DFT results

At the MS-B86bl level, Mn3ZnC (Pm-3m) (+2.4% biaxial strain in the (110) plane, other dimensions held) (remark: doubtful) shows an E(ε) − E(0) of 10.76 meV per atom.

At the r²SCAN level, KSrRhF6 (P312) (+1.5% biaxial strain in the (11-20) plane) shows an E(ε) − E(0) of 1.300 meV per atom and an average in-plane stress (tensile positive) of 0.833 GPa.

According to GGA-PBEsol, GaAl3P2Sb2 (P-4m2) (+2% uniaxial strain along [001], other dimensions held) has an E(ε) − E(0) of 2.835 meV per atom and a longitudinal stress in uniaxial tension (+) or compression (−) of 1.859 GPa.

At the r2SCAN+rVV10 level, WMoS4 (P-6m2) (-3% uniaxial strain along [11-20], other dimensions held) shows an E(ε) − E(0) of 13.65 meV per atom and a longitudinal stress in uniaxial tension (+) or compression (−) of -8.269 GPa.

At the GGA-PBEsol level, Na2LaScSeS3 (Pm) (biaxially strained by +2% in the (010) plane, cell otherwise fixed) shows an E(ε) − E(0) of 5.795 meV per atom and an average in-plane stress (tensile positive) of 1.928 GPa.

At the GGA-PBEsol level, intermetallic OsGa3 (P42/mnm) (ε_biax = +1.2% in the (001) plane) shows an E(ε) − E(0) of 3.440 meV per atom and an average in-plane stress (tensile positive) of 2.552 GPa.

According to r²SCAN, magnesium zinc telluride (MgZnTe2) (Pmc21) (ε_biax = -2.4% in the (100) plane) has an E(ε) − E(0) of 8.363 meV per atom and an average in-plane stress (tensile positive) of -1.757 GPa.

According to GGA-PBEsol, zircon-type LuPO4 (-1.5% [001] uniaxial strain) has an E(ε) − E(0) of 2.642 meV per atom and a longitudinal stress in uniaxial tension (+) or compression (−) of -4.998 GPa.

According to r²SCAN, Ti2Pd2GeSi (R3m) (biaxially strained by +2.4% in the (0001) plane, cell otherwise fixed) has an E(ε) − E(0) of 20.67 meV per atom and an average in-plane stress (tensile positive) of 7.701 GPa.

At the rMS-RPBEl level, In4S4TeSe (Imm2) ([010]–[001] shear strain: +1.5%) shows an E(ε) − E(0) of 0.363 meV per atom and a τ of 0.196 GPa.

At the PET-OMat-S+D3(BJ) (machine-learned potential) level, Ga5Al3TeSe7 (P3m1) (ε_biax = -2.25% in the (0001) plane) shows an E(ε) − E(0) of 8.892 meV per atom and an average in-plane stress (tensile positive) of -2.613 GPa.

According to GGA-PBEsol, Cd3ZnSe3Te (Cm) (+0.75% [100] uniaxial strain) has an E(ε) − E(0) of 0.236 meV per atom and a longitudinal stress in uniaxial tension (+) or compression (−) of 0.361 GPa.

At the PET-OMAD-S+D3(BJ) (machine-learned potential) level, GaBP2 (P3m1) (ε_biax = +3% in the (0001) plane) shows an E(ε) − E(0) of 19.49 meV per atom and an average in-plane stress (tensile positive) of 6.577 GPa.

At the DFT-LDA level, aluminum nitride (AlN) (P42/mnm) (ε_biax = +1% in the (110) plane) shows an E(ε) − E(0) of 2.918 meV per atom and an average in-plane stress (tensile positive) of 4.331 GPa.

At the MACE-MPA-0 (machine-learned potential) level, In2Ti2O7 (C2/m) (-3% biaxial strain in the (001) plane, other dimensions held) shows an E(ε) − E(0) of 25.08 meV per atom and an average in-plane stress (tensile positive) of -10.02 GPa.

At the r2SCAN+D3(BJ) level, hafnium sulfide (HfS2) (R-3m) (-1% [0001] uniaxial strain) shows an E(ε) − E(0) of 0.335 meV per atom and a longitudinal stress in uniaxial tension (+) or compression (−) of -0.371 GPa.

According to r²SCAN, Ag2ZnSiSSe3 (Cm) (ε_biax = -1.6% in the (100) plane) has an E(ε) − E(0) of 3.494 meV per atom and an average in-plane stress (tensile positive) of -1.476 GPa.

According to PET-OMat-S+D3(BJ) (machine-learned potential), zinc-blende BeS (F-43m) (-2% uniaxial strain along [110]) has an E(ε) − E(0) of 3.203 meV per atom and a longitudinal stress in uniaxial tension (+) or compression (−) of -3.688 GPa.

According to r²SCAN, chalcopyrite-type ZnGeP2 ([100]–[001] shear strain: +1.12%) has an E(ε) − E(0) of 0.554 meV per atom and a τ of 0.797 GPa.

At the PET-OMAD-S (machine-learned potential) level, Cd4SeTe3 (Pm) (ε_biax = -0.5% in the (001) plane) shows an E(ε) − E(0) of 0.291 meV per atom and an average in-plane stress (tensile positive) of -0.292 GPa.

According to Stillinger-Weber (force field), cadmium zinc sulfide (CdZn2S3) (P3m1) (biaxially strained by +2.4% in the (11-20) plane, cell otherwise fixed) has an E(ε) − E(0) of 12.88 meV per atom and an average in-plane stress (tensile positive) of 3.746 GPa.

According to GGA-PBEsol, zinc-blende SiGe (biaxially strained by +1.5% in the (111) plane, cell otherwise fixed) has an E(ε) − E(0) of 5.981 meV per atom and an average in-plane stress (tensile positive) of 2.914 GPa.

At the r2SCAN+D3(BJ) level, Sn3S5Se (P31m) (ε_biax = -0.75% in the (0001) plane) shows an E(ε) − E(0) of 1.313 meV per atom and an average in-plane stress (tensile positive) of -1.205 GPa.

At the GGA-PBEsol level, InGa3P3As (Amm2) (under uniaxial strain of +1% in the [001] direction, other dimensions fixed) shows an E(ε) − E(0) of 0.791 meV per atom and a longitudinal stress in uniaxial tension (+) or compression (−) of 1.147 GPa.

At the r²SCAN level, K3Na6As2P (Immm) (ε_biax = -1.5% in the (010) plane) shows an E(ε) − E(0) of 1.661 meV per atom and an average in-plane stress (tensile positive) of -0.752 GPa.

At the GGA-PBEsol level, baddeleyite TiO2 (biaxially strained by +3% in the (001) plane, cell otherwise fixed) shows an E(ε) − E(0) of 23.75 meV per atom and an average in-plane stress (tensile positive) of 11.52 GPa.

According to HSE, intermetallic AuSn2 (Pnnm) (ε_biax = +1.5% in the (010) plane) (remark: doubtful) has an E(ε) − E(0) of 4.092 meV per atom.

According to PET-OMat-S (machine-learned potential), L10 AuCu (P4/mmm) (-1.6% uniaxial strain along [001]) has an E(ε) − E(0) of 0.220 meV per atom and a longitudinal stress in uniaxial tension (+) or compression (−) of -0.284 GPa.

At the GGA-PBEsol level, CdCN2 (R-3m) (ε_biax = +0.8% in the (11-20) plane) shows an E(ε) − E(0) of 0.956 meV per atom and an average in-plane stress (tensile positive) of 1.521 GPa.

According to r²SCAN, chalcopyrite CuBSe2 (ε_biax = -3% in the (100) plane) has an E(ε) − E(0) of 15.01 meV per atom and an average in-plane stress (tensile positive) of -4.855 GPa.

At the r²SCAN level, stannite Cu2HgSiTe4 (ε_biax = +2% in the (110) plane) shows an E(ε) − E(0) of 6.764 meV per atom and an average in-plane stress (tensile positive) of 1.898 GPa.

According to GFN1-xTB (tight binding), 3R-MoSe2 (ε_biax = +2.4% in the (0001) plane) (remark: doubtful: it relaxed to a cell whose proportions differ from the given one's by over 8%) has an E(ε) − E(0) of 11.00 meV per atom and an average in-plane stress (tensile positive) of 3.497 GPa.